At the ωB97X-D3(BJ) level, the gas-phase oxygen atom transfer reaction NiCl2 + N2O → NiOCl2 + N2 shows a q(Ni) (Hirshfeld, reactant 1) of 0.41 e, a second reactant's reacting N–O bond length of 1.18 Å, a MBO of the reacting N–O bond in reactant 2 of 1.74 and a second reactant's Hirshfeld charge on the reaction-site nitrogen atom of 0.22 e.